Computed values

orthorhombic Ni2Pt [Immm] | DFT (PBE) | net magnetization: 0.57 μ_B/atom
CrOBr [Pmmn] | DFT-LDA | net magnetization: 1.00 μ_B/atom
tetragonal NiLa2S4 (1 0 0) surface [I4/mmm], t_film = 7.0 Å | PW91 | net magnetization: 0.11 μ_B/atom
InVSe4 [P2/m], sheet, 1 layer | DFT-LDA | net magnetization: 0.00 μ_B/atom
rhombohedral AlTiO3 [R-3] | DFT (PBE) | net magnetization: 0.20 μ_B/atom
bcc iron [Im-3m] | DFT-LDA | net magnetization: 2.06 μ_B/atom; vs observed: saturation moment per atom 2.221 μB (extrapolated to 0 K)
L10-ordered GaMn | DFT (PBE) | net magnetization: 1.24 μ_B/atom
hexagonal iron(II) selenide (FeSe) [P6_3/mmc], (11-20)-oriented surface, t_film = 5.6 Å | r2SCAN meta-GGA | net magnetization: 1.32 μ_B/atom
tetragonal BiCe2O2 [I4/mmm] | DFT (PBE) | net magnetization: 0.40 μ_B/atom
hexagonal SnMn3 (0001) surface [P6_3/mmc], t_film = 4.2 Å | DFT (PBE) | net magnetization: 2.08 μ_B/atom
B2 CoBe | DFT (PBEsol) | net magnetization: 0.19 μ_B/atom
manganese(II) sulfide (MnS), (001) surface slab, thickness ≈ 12 Å, Cd substituted for the outermost Mn | DFT (PBE) | net magnetization: 1.26 μ_B/atom
CoFe2O4 [Fd-3m] | r2SCAN meta-GGA | net magnetization: 1.36 μ_B/atom; vs observed: saturation moment per atom 0.529 μB (inverse spinel, extrapolated to 0 K)
Cr3S4-type Ti2FeS4 (0 0 1) surface [C2/m], t_film = 5.3 Å | DFT (PBE) | net magnetization: 0.42 μ_B/atom
FeCoB [Fmmm] | DFT (PBEsol) | net magnetization: 0.91 μ_B/atom
TiAgGe, (10-10) surface slab, thickness: approx. 12 Å, indexing: ordered cell, substitution: Zn for outermost Ag | WC | net magnetization: 0.09 μ_B/atom